Simulation summary

HSE06-D3(BJ) on r²SCAN+rVV10 geometries predicts that a bilayer of HfSSe (S-Hf-Se from the bottom) in AbC AcB stacking (sites lettered from the bottom, anions in capitals) (remark: not checked against measurements) has an electrostatic potential step (vacuum above minus below) of -46.6 mV.

optB86b-vdW predicts that the SnSSe-on-ZrS2 bilayer, AbC BcA stacked, with the SnSSe layer ordered S-Sn-Se upward (sites labeled bottom to top, uppercase for anions and lowercase for cations, strained to the same lattice parameter) (remark: not checked against measurements) has an electrostatic potential step (vacuum above minus below) of 261.5 mV, an interlayer shear mode of rigid layers of 14.0 cm-1 and an interlayer breathing mode of rigid layers of 33.9 cm-1.

rev-vdW-DF2 predicts that a bilayer of GaSe-type In2SSe (S-In-In-Se from the bottom) in AbbA CbbC stacking (site order: bottom to top, uppercase = anion) (remark: not checked against measurements) has an electrostatic potential step (vacuum above minus below) of 398.5 mV, an interlayer shear mode of rigid layers of 15.0 cm-1 and an interlayer breathing mode of rigid layers of 23.5 cm-1.

rev-vdW-DF2 in Quantum ESPRESSO on VASP's geometries predicts that a parallel bilayer of CdI2-type ZnBr2 on SnS2, strained to a common lattice, AbC AbC stacked (sites labeled bottom to top, uppercase for anions and lowercase for cations, strained to the same lattice parameter) (remark: not checked against measurements) has an electrostatic potential step (vacuum above minus below) of 140.6 mV.